MgAs₂ [I4₁22, tetragonal] / TASK / theoretical widest gap near the Fermi level 1.778 eV / theoretical gap between filled and empty levels 1.778 eV
MoTa₁₅Si₈ [Imm2, orthorhombic] / MS0 / density of states within about 0.4 eV of the Fermi level 0.592 states/eV per atom
rhombohedral germanium(II) telluride / r²SCAN / lattice constant a 4.187 Å / lattice constant c 11.06 Å; vs measured: a = 4.17, c = 10.66 Å (rhombohedral)
Nb₈AsP₇ [Cmm2, orthorhombic], neutral arsenic-on-phosphorus antisite defect (site 4 of 4), 32-atom supercell, referenced to the pure elements / OFR2 (remark: doubtful: it includes the strain energy of another functional's geometry) / formation energy 0.56 eV